crystal	symmetry	system	method	remark	result	measured
ZrSe2 (zirconium selenide)	-	freestanding sheet	DFT-PBE	-	electron affinity 5.12 eV	-
cubic ordered SrHf0.5Ti0.5O3	Fm-3m, no. 225	-	DFT-PBE	-	density 6.275 g/cm³; mean distance to the nearest neighbour 2.157 Å; lattice constant a 8.076 Å; mean distance from Ti to its 6 nearest neighbours 1.971 Å; mean distance from Hf to its 6 nearest neighbours 2.067 Å	-
orthorhombic Sc-Al-Ga compound ScAlGa	Imma, no. 74	-	PET-OMAD-S (machine-learned potential)	-	transverse speed of sound in a polycrystal 3.618 km/s; elastic Debye temperature 461.5 K	-
orthorhombic TiWO5 (titanium tungsten oxide)	Pmn21, no. 31	(100) slab, 5.7 Å thick layer	WC	-	calculated band gap 1.51 eV	-
trigonal Zn3SiSe	P3m1, no. 156	-	rev-vdW-DF2	-	formation energy 0.04 eV per atom	-
tetragonal Na-Bi compound NaBi	P4/mmm, no. 123	-	r2SCAN+rVV10	doubtful: it includes the strain energy of another functional's geometry	formation energy -0.37 eV per atom	formation enthalpy = -15.6 kcal/mol (298 K)
Bi4InSbTe9	Cm	sheet, 2 layers	HSE06+D3(BJ)	-	calculated smallest direct gap 0.855 eV	-
tetragonal Ru-Co-Pt-Ni compound RuCoPtNi	P4mm, no. 99	-	MACE-MPA-0 (machine-learned potential)	without LO-TO splitting	highest zone-center phonon 210 cm⁻¹	-